## RhIrZnSi (F-43m)
r2SCAN results
electronic DOS at the Fermi energy: 0.40 per eV per atom

## Ti6CN3 (P21/m)
r2SCAN results
electronic DOS at the Fermi energy: 0.40 per eV per atom

## Sc₄GeS₃ (I4/mmm)
r2SCAN results
electronic DOS at the Fermi energy: 0.37 per eV per atom

## GdCd₃ (P6₃/mmc)
r2SCAN results
electronic DOS at the Fermi energy: 0.45 per eV per atom

## BaMg₂InSi (I4mm)
r2SCAN results
electronic DOS at the Fermi energy: 0.29 per eV per atom

## CsCl-type europium selenide
r²SCAN+rVV10 results
electronic DOS at the Fermi energy: 0.24 per eV per atom

## V₄SiC₃ (P6₃/mmc)
r2SCAN results
electronic DOS at the Fermi energy: 0.71 per eV per atom

## NbV₂Ru (Fm3̄m)
r2SCAN results
electronic DOS at the Fermi energy: 0.50 per eV per atom

## Ag₃AlTe₄ (I4̄2m)
r²SCAN+rVV10 results
electronic DOS at the Fermi energy: 0.71 per eV per atom

## SrMgZn₁₁ (C2/m)
r2SCAN results
electronic DOS at the Fermi energy: 0.26 per eV per atom

## Ba₉Mg₄N (I4/m)
r2SCAN results
electronic DOS at the Fermi energy: 0.76 per eV per atom

## CaLaNi₄Si₂ (P6̄m2)
r2SCAN results
electronic DOS at the Fermi energy: 0.54 per eV per atom